{"formula": "4H-SiC", "sg": "P63mc, hexagonal", "case": "sulfur replacing silicon (SSi), 4H polytype, charge +2, C3v symmetry, local vibrational mode: the highest of 3, mostly of atoms other than the defect's S, in a phonon gap", "xc": "PBEsol at r²SCAN's lattice", "remark": "its lab check passed, but had no case like this", "harmonic wavenumber [cm-1]": 700}
{"formula": "hydroxylated (-111) face of monoclinic-phase HfO2 with singly coordinated OH at 2.3 nm⁻² and bridging OH at 2.3 nm⁻²", "case": "loss peak (mostly the O-H stretch of OH bonded to Hf) in the infrared difference spectrum (after less before, reacting groups only, field normal to the surface, 20 cm-1 line width) of the step O-H* + Si2Cl6 → O-Si(SiCl3)Cl2* + HCl (SiCl3 = trichlorosilyl), 1.3 nm² cell", "xc": "r²SCAN+rVV10", "remark": "such values missed their lab check in r2SCAN+rVV10; the product may have lower forms", "harmonic wavenumber [cm-1]": 3809}
{"formula": "NH2/NH-terminated β-Si3N4(0001) (6.0 NH2 nm⁻², 6.0 NH nm⁻²)", "case": "band of the free N-H stretch of hydrogen-bonded NH2 bonded to Hf and Si (one mode per cell) at the reacting site after the step N-H* + HfBr4 → N-HfBr3* + HBr, 1.5 nm² cell", "xc": "rev-vdW-DF2", "remark": "such values missed their lab check in r2SCAN+rVV10; the product may have lower forms", "harmonic wavenumber [cm-1]": 3323}
{"formula": "Ge(001)-2×1 surface without adsorbates", "case": "band of the umbrella of CH3 bonded to Si (one mode per cell) at the reacting site after the step SiH3CH3(g) → SiH2CH3* + H* (at the two atoms of one dimer (bare Ge and bare Ge)), 2.6 nm² cell", "xc": "r²SCAN+rVV10", "remark": "the product may have lower forms", "harmonic wavenumber [cm-1]": 1262, "harmonic wavenumber with D in place of H [cm-1]": 990}